According to HSE06 (on a learned potential's structures, which DFT didn't relax again where its forces were small, with any size correction from that potential's own relaxations, and in HSE06's lattice), LiNbO3-type NiO<sub>3</sub>Pb (ion: O, by: vacancy, charge: 0, directions: 3) (remark: here with no correction for the supercell's size) has a migration barrier for O by vacancies in a neutral cell in all three directions, by HSE06 of 1.72 eV.